Calculated properties

diffusion of the Si self-interstitial along the Σ11 (113)[1-10] symmetric tilt grain boundary in fluorite NiSi2
functional: r2SCAN
remark: not checked against measurements; the defect's lowest form includes an antisite, and might come apart
segregation energy of the defect from the NiSi2 lattice interior (negative = trapped at the boundary): -3.46 eV